Calculations on an As dopant on a Si site in ordered Ge0.75Si0.25 (R-3) (1 out of 16) with HSE yield a density of states within about 0.4 eV of the Fermi energy of 0.150 states/eV per atom. With r²SCAN, we obtain for a Ni dopant on a Cu site in Mg3Y3Cu2Zn (P31m) (1 out of 6) a substitution energy of -0.2 eV. With PET-OMat-S (machine-learned potential), we obtain for Hf3Ni2Si2Ge2 (Cm) an E_form of -0.6 eV/atom. With GGA-PBEsol, we obtain for AuCu3Sn2Bi2 (P3m1) an elastic tensor component C33 of 145.4 GPa, an elastic tensor component C44 of 38.30 GPa, a νH of 0.352, a vL (polycrystal) of 3.473 km s⁻¹, a polycrystalline transverse sound velocity of 1.659 km s⁻¹ and a Debye temperature (elastic) of 202.5 K. With r²SCAN, we obtain for a neutral Mg-on-Ca antisite (next to 3 Ag, 6 Ca and 5 Mg) in Ca3Mg2Ag (C2/m) (36-atom cell) a density of states within about 0.4 eV of the Fermi energy of 0.709 states/eV per atom. Calculations on Pd3Pt3CoAl2 (Cm) with r²SCAN (remark: doubtful: the cells may be in different spin or electronic states, so their differences needn't come from the stated change) yield a mixing enthalpy with respect to Fmmm Pd6CoAl2 and Fmmm Pt6CoAl2 of -9.111 meV per atom. Calculations on a K dopant on a Ba site in Ba2SrGa (P4/mmm) (1 out of 16) with r²SCAN yield a density of states within about 0.4 eV of the Fermi energy of 0.957 states/eV per atom. Calculations on a neutral missing Ti atom in TiNb5C3 (R3) (36-site supercell) with r²SCAN yield a density of states within about 0.4 eV of the Fermi energy of 0.566 states/eV per atom. Calculations on ordered FrBr0.4I0.6 (C2/m) with HSE yield a unit-cell edge length a of 18.21 Å, a unit-cell edge length b of 5.497 Å, a length of lattice vector c of 13.49 Å, a theoretical density of 4.680 g/cc, a mean nearest-neighbour distance of 3.834 Å and a cell angle beta (conventional cell) of 119.6 degrees. With HSE, we obtain for Nb4AlB (P4/mcc) a calculated Eg of 0.0 eV. Calculations on ZnVO3 (Cmcm) with GGA-PBEsol yield a largest local magnetic moment (spin contribution) of 0.755 μ_B. Calculations on a neutral W vacancy in Nb6WAl (Pm-3) (32-atom cell, from the pure elements) with MACE-MPA-0 (machine-learned potential) yield an E_f of 2.8 eV. With MS-B86bl, we obtain for Ti8SiC3 (R-3m) a density of states within about 0.4 eV of the Fermi energy of 0.675 states/eV per atom. Calculations on a Zr dopant on a Ca site in cubic antiperovskite Ca3GeO (Pm-3m) (1 out of 21) with GGA-PBEsol yield a substitution energy of 1.8 eV. With r²SCAN, we obtain for Cl substituting for S in GdSF (P4/nmm) (1 in 8) (remark: doubtful) a cell spin magnetic moment of 55.81 μ_B and a largest local magnetic moment (spin contribution) of 6.960 μ_B. With GGA-PBEsol, we obtain for a neutral missing Y atom in Th2Zn17-type Y2Co17 (38-site supercell) a density of states within about 0.4 eV of the Fermi energy of 1.137 states/eV per atom, a spin polarization around the Fermi energy of -64.41 %, a cell spin magnetic moment of 52.47 μ_B and a largest local magnetic moment (spin contribution) of 1.784 μ_B. Calculations on Si substituting for C in TiCrC2 (P63/mmc) (1 in 16) with r²SCAN+rVV10 yield a density of states within about 0.4 eV of the Fermi energy of 0.327 states/eV per atom. Calculations on Hf3NbCN2 (Imm2) with MACE-MPA-0 (machine-learned potential) yield a lowest optical-branch frequency at the BZ center (negative for an imaginary mode) of 107.4 cm-1. With HSE12s, we obtain for the YZrCo2(110) surface (P4/mmm) (9.0 Å thick film) an E_vac − EF of 3.6 eV. With r²SCAN, we obtain for the (100) surface of BaAl2S4 (I422) (11.5 Å film) an electron affinity χ of 2.5 eV. Calculations on Au substituting for Cu (next to 8 Cu and 4 Rh) in Rh2Cu5 (P-1) (1 in 20) with r²SCAN yield a density of states within about 0.4 eV of the Fermi energy of 0.926 states/eV per atom. Calculations on a neutral missing F atom in Mn2SnF6 (P-31m) (27-site supercell) with DD-PBE0 yield a calculated highest occupied to lowest unoccupied eigenvalue gap of 2.734 eV, a cell spin magnetic moment of 29 μ_B and a largest local magnetic moment (spin contribution) of 4.657 μ_B. With GGA-PBEsol, we obtain for Sc3Hf2ZrN6 (C2/m) a lowest optical-branch frequency at the BZ center (negative for an imaginary mode) of 142.3 cm-1. With mTASK, we obtain for ZnCdSn2O6 (R3) a harmonic mean of the directional hole effective masses of 2.030 m0.